crystal & symmetry & method & result & experimental value \\
\hline
(S4)(AsF6)2 & C2/m & r2SCAN & mean atomic volume 16 A^3/atom & - \\
monoclinic Mn$_{2}$F$_{5}$ & No. 7 & r²SCAN+U & density ρ 2.79 g/cc; energy above the lowest-energy combination of other phases 88 meV/atom & Mn2F5 (phase not stated): density = 3.86 g/cm³ (powder, directly measured, not X-ray) \\